Formula & Symmetry & System & Theory & Volume [Å³ per atom] \\
\hline
rhombohedral Mo1 Se1 Te1 & R3m, #160 & (0001) in-plane biaxial strain of +1% & DFT-LDA & 21.9 \\